Simulation summary

SrPdAgGe2 (I-4m2, tetragonal), cobalt on the palladium site, 1/5 substitution | r2SCAN+rVV10 | average DOS within approximately ±0.4 eV of the Fermi level: 0.429 states/eV per atom | spin polarisation of the electronic states near the Fermi level: -4.76 % | total magnetization of the cell: 1.756 Bohr magnetons | maximum local spin moment: 1.851 Bohr magnetons
fluorite-type platinum dialuminide (Fm-3m, cubic), titanium on the platinum site, 1/8 substitution | PBEsol | average DOS within approximately ±0.4 eV of the Fermi level: 0.520 states/eV per atom
Pd2InO4 (I41/a) | HSE06 | average DOS within approximately ±0.4 eV of the Fermi level: 0.109 states/eV per atom
Ir2Rh7 (P-31m, trigonal), platinum on the iridium site, 1/6 substitution | PBEsol | average DOS within approximately ±0.4 eV of the Fermi level: 1.275 states/eV per atom
LaRhSi (P213, cubic) | HSE12s+SOC | average DOS within approximately ±0.4 eV of the Fermi level: 0.327 states/eV per atom
Nb3MoCu2Al6 (P3m1, trigonal) | OFR2 | average DOS within approximately ±0.4 eV of the Fermi level: 0.336 states/eV per atom
Zr6CN2 (P-31m, trigonal), neutral zirconium vacancy, supercell of 27 atoms | r2SCAN+D3(BJ) | average DOS within approximately ±0.4 eV of the Fermi level: 0.722 states/eV per atom
SrIr2Zn (R-3m, rhombohedral), iron on the iridium site, 1/16 substitution | HSE06 | average DOS within approximately ±0.4 eV of the Fermi level: 0.373 states/eV per atom | spin polarisation of the electronic states near the Fermi level: 4.93 % | total magnetization of the cell: 1.526 Bohr magnetons | maximum local spin moment: 3.089 Bohr magnetons